{"compound": "single Ti atom adsorbed on a free-standing 1H-MoS₂ monolayer containing one substitutional Re at one Mo site", "method": "r²SCAN+rVV10", "remark": "this method missed its lab check", "transition-state energy relative to the isolated atom, for passage through the sheet [eV]": -1.43, "ETS for penetration vs. bulk Ti [eV]": 3.45, "energy of the penetration transition state referenced to the adatom on the pristine sheet [eV]": 1.02}
{"compound": "one Ta adatom on unsupported monolayer 1H-MoS₂ with both S sites of one vertical column occupied by O", "method": "r²SCAN+rVV10", "remark": "this method missed its lab check", "transition-state energy relative to the isolated atom, for passage through the sheet [eV]": -2.54, "ETS for penetration vs. bulk Ta [eV]": 5.77, "energy of the penetration transition state referenced to the adatom on the pristine sheet [eV]": 0.58}
{"compound": "one Se atom on free-standing monolayer h-BN with a divacancy", "method": "RPBE-D3(0) on r²SCAN+rVV10 geometries", "remark": "r2SCAN+rVV10 missed the one such barrier measured; bonds of the sheet break open; partly strain, at r2SCAN+rVV10's lattice constant", "energy of the penetration transition state with respect to the isolated atom [eV]": -4.68, "energy relative to an adatom on the pristine sheet (at the transition state for passing through) [eV]": -4.27}
{"compound": "one Ir atom on free-standing monolayer 1T-PtSe2 with two Se vacancies, one in each face and as close as they can be", "method": "HSE06+rVV10 on r²SCAN+rVV10 geometries", "remark": "the same calculation in r2SCAN+rVV10 missed its lab check", "transition-state energy relative to the isolated atom, for passage through the sheet [eV]": -4.39, "energy of the penetration transition state referenced to the adatom on the pristine sheet [eV]": -1.01}
{"compound": "one Na atom on free-standing monolayer 1T-HfS2 with one S vacancy in the upper face", "method": "RPBE on r²SCAN+rVV10 geometries", "remark": "the same calculation in r2SCAN+rVV10 missed its lab check", "transition-state energy relative to the isolated atom, for passage through the sheet [eV]": 1.54, "energy of the penetration transition state referenced to the adatom on the pristine sheet [eV]": 3.57}
{"compound": "one Ga atom on free-standing monolayer 1H-NbS2 with one S vacancy in the upper face", "method": "RPBE on rev-vdW-DF2 geometries", "remark": "the same calculation in r2SCAN+rVV10 missed its lab check", "transition-state energy relative to the isolated atom, for passage through the sheet [eV]": 0.87, "energy of the penetration transition state referenced to the adatom on the pristine sheet [eV]": 3.72}
{"compound": "one K atom on free-standing pristine monolayer 1T-PtSe2", "method": "r²SCAN+rVV10", "remark": "this method missed its lab check; may not be converged", "transition-state energy relative to the isolated atom, for passage through the sheet [eV]": 2.86, "ETS for penetration vs. bulk K [eV]": 3.79}
{"compound": "In adatom on a free-standing 1H-MoSe₂ monolayer with a V_Se2 column vacancy (top and bottom Se of the same column missing)", "method": "HSE06+rVV10 on r²SCAN+rVV10 geometries", "remark": "the same calculation in r2SCAN+rVV10 missed its lab check; the top is a crossing of two electronic states", "transition-state energy relative to the isolated atom, for passage through the sheet [eV]": -0.35, "energy of the penetration transition state referenced to the adatom on the pristine sheet [eV]": 0.97}